Computed values

crystal  method  remark  result
amorphous As16Te58Se26  r2SCAN+rVV10  a learned potential made the glass  harmonic c_V at 500 K 0.232 J/(g K); harmonic c_V at 600 K 0.232 J/(g K)
La21Zr15.8O63.2 glass  r2SCAN+rVV10  a learned potential made the glass  harmonic c_V at 500 K 0.428 J/(g K); harmonic c_V at 600 K 0.438 J/(g K)
amorphous Zn65In25Sn10 oxide  r2SCAN+rVV10  a learned potential made the glass  harmonic c_V at 100 K 0.202 J/(g K); harmonic c_V at 150 K 0.288 J/(g K); harmonic c_V at 200 K 0.353 J/(g K); harmonic c_V at 250 K 0.400 J/(g K); harmonic c_V at room temperature 0.433 J/(g K); harmonic c_V at 400 K 0.473 J/(g K)
Y18.2Si10.5Zr7.6O63.6 glass  r2SCAN+rVV10  a learned potential made the glass  harmonic c_V at 100 K 0.201 J/(g K); harmonic c_V at 150 K 0.308 J/(g K); harmonic c_V at 200 K 0.390 J/(g K); harmonic c_V at 250 K 0.452 J/(g K); harmonic c_V at room temperature 0.498 J/(g K); harmonic c_V at 400 K 0.561 J/(g K)
non-crystalline FeWB (atomic ratio Fe:W:B = 78:10:12)  r2SCAN  a learned potential made the glass  harmonic c_V at 500 K 0.376 J/(g K); harmonic c_V at 600 K 0.382 J/(g K)
SiC1.231N0.333 glass (2.506 g/cm3)  r2SCAN+rVV10  a learned potential made the glass  harmonic c_V at 100 K 0.183 J/(g K); harmonic c_V at 150 K 0.359 J/(g K); harmonic c_V at 200 K 0.523 J/(g K); harmonic c_V at 250 K 0.662 J/(g K); harmonic c_V at room temperature 0.776 J/(g K); harmonic c_V at 400 K 0.942 J/(g K)
Si32.2Mg1.7O66.1 glass  r2SCAN+rVV10  a learned potential made the glass  harmonic c_V at 500 K 0.973 J/(g K); harmonic c_V at 600 K 1.04 J/(g K)
Hf34.4Ba4.7O36N25 glass  r2SCAN+rVV10  a learned potential made the glass  harmonic c_V at 500 K 0.291 J/(g K); harmonic c_V at 600 K 0.300 J/(g K)
Hf25.9Al4.1Zr4.1O66 glass  r2SCAN+rVV10  a learned potential made the glass  harmonic c_V at 500 K 0.359 J/(g K); harmonic c_V at 600 K 0.372 J/(g K)
amorphous Ti63La37 oxide  r2SCAN+rVV10  a learned potential made the glass  harmonic c_V at 100 K 0.200 J/(g K); harmonic c_V at 150 K 0.304 J/(g K); harmonic c_V at 200 K 0.383 J/(g K); harmonic c_V at 250 K 0.441 J/(g K); harmonic c_V at room temperature 0.483 J/(g K); harmonic c_V at 400 K 0.537 J/(g K)
BCN:H glass (37 at.% B, 8 at.% C, 25 at.% N and 30 at.% H, 2.038 g/cm3)  r2SCAN+rVV10  a learned potential made the glass  harmonic c_V at 500 K 1.67 J/(g K); harmonic c_V at 600 K 1.87 J/(g K)
Si24.9B10.2O65 glass  r2SCAN+rVV10  a learned potential made the glass; the cells have voids  harmonic c_V at 100 K 0.278 J/(g K); harmonic c_V at 150 K 0.428 J/(g K); harmonic c_V at 200 K 0.557 J/(g K); harmonic c_V at 250 K 0.668 J/(g K); harmonic c_V at room temperature 0.764 J/(g K); harmonic c_V at 400 K 0.915 J/(g K)
AsSe glass (atomic ratio As:Se = 29:71)  r2SCAN+rVV10  a learned potential made the glass  harmonic c_V at 100 K 0.227 J/(g K); harmonic c_V at 150 K 0.268 J/(g K); harmonic c_V at 200 K 0.288 J/(g K); harmonic c_V at 250 K 0.299 J/(g K); harmonic c_V at room temperature 0.305 J/(g K); harmonic c_V at 400 K 0.312 J/(g K)
SiCN:H glass (31 at.% Si, 35 at.% C, 16 at.% N and 18 at.% H, 2.638 g/cm3)  r2SCAN+rVV10  a learned potential made the glass  harmonic c_V at 100 K 0.170 J/(g K); harmonic c_V at 150 K 0.337 J/(g K); harmonic c_V at 200 K 0.500 J/(g K); harmonic c_V at 250 K 0.649 J/(g K); harmonic c_V at room temperature 0.779 J/(g K); harmonic c_V at 400 K 0.982 J/(g K)
C:H glass (95 at.% C and 5 at.% H, 3.457 g/cm3)  r2SCAN+rVV10  a learned potential made the glass; the glass is under strong stress  harmonic c_V at 500 K 1.15 J/(g K); harmonic c_V at 600 K 1.36 J/(g K)
amorphous Si68H32 at 1.885 g/cm³  r2SCAN+rVV10  a learned potential made the glass; the alloy has partly unmixed  harmonic c_V at 500 K 1.03 J/(g K); harmonic c_V at 600 K 1.08 J/(g K)
amorphous Al60Si40 oxynitride with 31% N  r2SCAN+rVV10  a learned potential made the glass  harmonic c_V at 100 K 0.209 J/(g K); harmonic c_V at 150 K 0.374 J/(g K); harmonic c_V at 200 K 0.522 J/(g K); harmonic c_V at 250 K 0.647 J/(g K); harmonic c_V at room temperature 0.749 J/(g K); harmonic c_V at 400 K 0.897 J/(g K)
Si23.1Ba15.4O61.5 glass  r2SCAN+rVV10  a learned potential made the glass  harmonic c_V at 100 K 0.216 J/(g K); harmonic c_V at 150 K 0.297 J/(g K); harmonic c_V at 200 K 0.361 J/(g K); harmonic c_V at 250 K 0.412 J/(g K); harmonic c_V at room temperature 0.454 J/(g K); harmonic c_V at 400 K 0.516 J/(g K)
amorphous Sr39Ta31Zr30 oxide  r2SCAN+rVV10  a learned potential made the glass  harmonic c_V at 100 K 0.170 J/(g K); harmonic c_V at 150 K 0.243 J/(g K); harmonic c_V at 200 K 0.298 J/(g K); harmonic c_V at 250 K 0.338 J/(g K); harmonic c_V at room temperature 0.368 J/(g K); harmonic c_V at 400 K 0.405 J/(g K)
Si24.8Mg12.8O62.4 glass  r2SCAN+rVV10  a learned potential made the glass  harmonic c_V at 500 K 1.00 J/(g K); harmonic c_V at 600 K 1.06 J/(g K)
Hf18.5Ba15.4Ti4.6O61.5 glass  r2SCAN+rVV10  a learned potential made the glass  harmonic c_V at 500 K 0.344 J/(g K); harmonic c_V at 600 K 0.354 J/(g K)
amorphous Si95Zn5 oxide  r2SCAN+rVV10  a learned potential made the glass  harmonic c_V at 500 K 0.942 J/(g K); harmonic c_V at 600 K 1.01 J/(g K)
Zn20.6In16.8Sn5.6O57 glass  r2SCAN+rVV10  a learned potential made the glass  harmonic c_V at 500 K 0.470 J/(g K); harmonic c_V at 600 K 0.482 J/(g K)
amorphous Zr67Ti33  r2SCAN  a learned potential made the glass; some cells are partly ordered  harmonic c_V at 500 K 0.319 J/(g K); harmonic c_V at 600 K 0.321 J/(g K)